DFT results

Crystal, Space group, Case, Method, Result
tetragonal gold scandium oxide (AuScO2), P4/mmm, on the lattice of AuAlO2, vdW-DF2, density of states within about 0.2 eV of the Fermi energy 0.526 states/eV per atom; ⟨vF⟩ 2.283 10⁵ m/s
trigonal NbVS3Te, P3m1, -, DFT (LDA), density of states within about 0.2 eV of the Fermi energy 0.860 states/eV per atom; spin polarization ratio near the Fermi energy 0.58 %; maximum atom-resolved spin moment 0.198 μ_B
monoclinic CoPt3GeSi3, Pm, -1% biaxial strain in the (010) plane, DFT-PBE, density of states within about 0.2 eV of the Fermi energy 0.290 states/eV per atom; strain energy 2.265 meV per atom; average in-plane stress (tensile positive) -2.291 GPa
tetragonal ordered Zr1.5Ti1.5InC, P-4m2, -, DFT-PBE, density of states within about 0.2 eV of the Fermi energy 0.664 states/eV per atom
hexagonal molybdenum tantalum sulfide (MoTaS4), P-6m2, -, DFT (LDA), density of states within about 0.2 eV of the Fermi energy 0.406 states/eV per atom; G_VRH 41.20 GPa; E_VRH 102.8 GPa; stiffness matrix element C11 226.7 GPa; stiffness matrix element C12 67.66 GPa; stiffness matrix element C13 12.10 GPa
delta-TiH2, Fm-3m, -, DFT-r2SCAN, density of states within about 0.2 eV of the Fermi energy 0.549 states/eV per atom; ⟨vF⟩ 1.991 10⁵ m/s
orthorhombic AuAg2Sn3 intermetallic, Fmm2, -, MS2, density of states within about 0.2 eV of the Fermi energy 0.337 states/eV per atom
tetragonal strontium palladium arsenide (SrPd2As2), I4/mmm, -, DFT-PBE, "density of states within about 0.2 eV of the Fermi energy 0.404 states/eV per atom; Drude ħω_p (rms average over x, y and z) 4.823 eV; ħω_p,ab 4.243 eV; bare c-axis plasma frequency ωp,c 5.811 eV; direction-averaged ρλ 14.35 10⁻¹⁶ Ω m²; basal-plane ρλ 17.90 10⁻¹⁶ Ω m²"
La2RuAlO6, P4/mmm, at 16 GPa, DFT (LDA), density of states within about 0.2 eV of the Fermi energy 0.263 states/eV per atom
rhombohedral Pb4Ge5C, R3m, -, DFT-r2SCAN, density of states within about 0.2 eV of the Fermi energy 0.226 states/eV per atom
Ti3MoN2, Imm2, +3% uniaxial strain along [001], DFT-r2SCAN, "density of states within about 0.2 eV of the Fermi energy 0.670 states/eV per atom; strain energy 6.629 meV per atom; uniaxial stress (+ tensile, − compressive) 6.039 GPa"
GeNb3C3Sn, Pm, -, DFT-PBE, density of states within about 0.2 eV of the Fermi energy 0.382 states/eV per atom